Calculated properties

With WC, we obtain for PdAsSe in P2_13, cubic a DOS near EF (about ±0.4 eV) of 0.430 states/eV per atom.

With LDA, we obtain for Ge_Al (site 2 of 2) in InGaAl2O6 in R3, rhombohedral (1 in 8) (remark: doubtful: it includes the strain energy of another functional's geometry) a ΔE_sub of 5.54 eV.

Calculations on ordered Al0.25Ga0.75P in P-43m, cubic with HSE06@PBE yield a calculated band gap Eg of 2.26 eV.

Calculations on CoCu2 in C2/m, monoclinic with MACE-MPA-0 (machine-learned potential) yield an E_f of 0.11 eV atom⁻¹.

Calculations on Sn_Ti (next to 3 S and 3 Se) in Ti3SeS2 in Cm, monoclinic (1 in 18) with r2SCAN (remark: doubtful: it includes the strain energy of another functional's geometry) yield a ΔE_sub of 4.77 eV.

With PBE, we obtain for the MoGaSi(0001) surface in P3_212, trigonal (11.0 Å film) a DOS near EF (about ±0.2 eV) of 0.678 states/eV per atom.

With PBE, we obtain for a (110) film of FePt (about 8 Å thick) a DOS near EF (about ±0.2 eV) of 1.088 states/eV per atom, a spin polarization P close to the Fermi level of -51.80 % and a largest single-site spin moment (m_max) of 3.044 Bohr magnetons.

With SevenNet-0 (machine-learned potential), we obtain for BaSr2Ti3O9 in P-3m1, trigonal a VRH shear modulus G of 98.15 GPa, a VRH Young's modulus of 245.4 GPa, a highest Γ-point phonon frequency of the simulation cell of 756.0 cm-1, a Poisson's ratio (Hill) of 0.250, an isotropic aggregate VP of 7.465 km s⁻¹ and a vt (polycrystal) of 4.308 km s⁻¹.